* CrCu2Se4 in P-42m, tetragonal, substitutional vanadium on the Cr site, 1/4 substitution: r2SCAN+rVV10 ΔE_sub -1.42 eV
* In8As7Sb in P-4m2, tetragonal, substitutional Ti on the In site (TiIn) (next to 3 As and 1 Sb), 1/16 substitution: HSE06 ΔE_sub 0.02 eV
* ZrHfSbAs in P6_3mc, hexagonal, substitutional Ta on the Zr site (TaZr), 1/8 substitution: PBEsol ΔE_sub 1.97 eV
* Mo2NbTaC2 in P3m1, trigonal, substitutional W on the Ta site (WTa), 1/4 substitution: HSE06 ΔE_sub 1.26 eV
* SnLaMg in P6_3/mmc, hexagonal, substitutional As on the Sn site (AsSn), 1/12 substitution: PET-OMAD-S (machine-learned potential) (remark: doubtful: it relaxed to a cell whose proportions differ from the given one's by over 8%) ΔE_sub -0.62 eV
* TiS in P-6m2, Cl substituting for S, 1 in 27: r2SCAN ΔE_sub 1.37 eV
* Al5NiTi in P4/mmm, tetragonal, substitutional Ag on the Ni site (AgNi), 1/4 substitution: PBEsol ΔE_sub 2.24 eV
* PtTe2 in P-3m1, Ge substituting for Te, 1 in 18: r2SCAN+D3(BJ)-ATM ΔE_sub 0.36 eV
* CoRuMnV in F-43m, cubic, substitutional W on the Mn site (W_Mn), 1/8 substitution: PET-OMat-S (machine-learned potential) ΔE_sub 0.45 eV
* Ti3SiO8 in Pm, monoclinic, substitutional Bi on the Ti site (BiTi) (site 3 of 3), 1/6 substitution: PBEsol ΔE_sub 7.79 eV
* wurtzite MgSe, substitutional Si on the Se site (SiSe), 1/36 substitution: MACE-MPA-0 (machine-learned potential) ΔE_sub 4.56 eV
* SrZn5 in P6/mmm, K substituting for Sr, 1 in 6: r2SCAN ΔE_sub 1.63 eV
* AuSbTe2 in Cmmm, I substituting for Te, 1 in 16: r2SCAN ΔE_sub 0.29 eV
* Ba4Mg3 in Cmmm, Pb substituting for Mg, 1 in 12: LDA (remark: doubtful: it includes the strain energy of another functional's geometry) ΔE_sub -1.19 eV
* cubic PdSe2, substitutional Mg on the Pd site (MgPd), 1/8 substitution: r2SCAN ΔE_sub -1.66 eV
* CuTa3 in Pm-3n, cubic, substitutional Nb on the Ta site (NbTa), 1/24 substitution: PBEsol ΔE_sub -0.07 eV